According to HSE06+D3(BJ), an O vacancy with 2 N in place of 2 O beside it near the interface of amorphous HfO2 on monolayer WS2 (1.1 Å into the amorphous HfO2 from interface 1) (remark: one site in one model; a metastable level; includes a wider rearrangement of the stack; this method missed its lab check) has a thermodynamic charge transition level ε(+1/0) relative to the valence band maximum of monolayer WS2 of 0.46 eV.